| compound | symmetry | case | method | remark | result |
|---|---|---|---|---|---|
| Mo6Ag | Fmmm | (001) surface, 15.8 Å film | AM05 | - | DOS near EF (about ±0.2 eV) 0.747 states/eV per atom |
| Ti6O | Cmmm | (010) surface, 12.2 Å film | WC | - | DOS near EF (about ±0.2 eV) 1.157 states/eV per atom |
| SmNi2B2C | I4/mmm | - | DFT-r2SCAN | - | DOS near EF (about ±0.2 eV) 0.954 states/eV per atom; spin polarization near the Fermi level 70.54 %; largest local spin magnetic moment μ_spin 5.155 Bohr magnetons |
| trigonal Sc2Au3In | P-3m1 | (10-10) face, film 4.1 angstroms in thickness | r2SCAN+SOC | - | DOS near EF (about ±0.2 eV) 0.746 states/eV per atom |
| hexagonal MgYAl | P-62m | - | OFR2 | - | DOS near EF (about ±0.2 eV) 0.248 states/eV per atom |
| Cd2SnGeAs4 | I-42m | - | GAM | - | DOS near EF (about ±0.2 eV) 0.096 states/eV per atom |
| La2AlSi | P21/m | (110) surface, 10.0 Å film | AM05 | - | DOS near EF (about ±0.2 eV) 0.757 states/eV per atom |
| tetragonal Ti5Se4 | I4/m | (001) face, film 5.1 angstroms in thickness | DFT (LDA) | - | DOS near EF (about ±0.2 eV) 0.951 states/eV per atom |
| Ca3Ag2Zn | Cmmm | (100) surface, 12.8 Å film | DFT-r2SCAN | - | DOS near EF (about ±0.2 eV) 0.784 states/eV per atom |
| CaNiCN | - | (100) thin film, approximately 9 Å thick, indexed in the unit cell of the ordered structure | DFT (LDA) | - | DOS near EF (about ±0.2 eV) 0.444 states/eV per atom |
| HfAuIn | I4/mmm | - | SOGGA | - | DOS near EF (about ±0.2 eV) 0.298 states/eV per atom |
| Sr3Ir2Ga4 | C2/m | (010) surface, 8.9 Å film | DFT-PBEsol | - | DOS near EF (about ±0.2 eV) 0.642 states/eV per atom |
| orthorhombic Rh6Zn5B | Immm | (010) face, film 8.9 angstroms in thickness | HISS | - | DOS near EF (about ±0.2 eV) 0.316 states/eV per atom |
| cubic RhPt3 | Pm-3m | (111) face, film 9.0 angstroms in thickness | WC | doubtful | DOS near EF (about ±0.2 eV) 2.024 states/eV per atom |
| monoclinic TiMoSi4 | C2/m | (110) face, film 10.1 angstroms in thickness | DFT-r2SCAN | - | DOS near EF (about ±0.2 eV) 0.437 states/eV per atom |
| trigonal Mg4Pd2Ag3 | P-3m1 | (10-10) face, film 3.9 angstroms in thickness | DFT-r2SCAN | doubtful | DOS near EF (about ±0.2 eV) 0.271 states/eV per atom |